First-principles data

crystal; symmetry; case; method; remark; result
NiBi4; P4/nbm, tetragonal; (101) face, t_film = 9.0 Å; v2-sregTM; -; vacuum work function 4.00 eV
Sn5S8Se2; P-3m1; Bi substituting for Sn (site 1 of 3), 1 in 15; PET-OMat-S (machine-learned potential); doubtful: it includes the strain energy of another functional's geometry; substitution energy E_sub 1.13 eV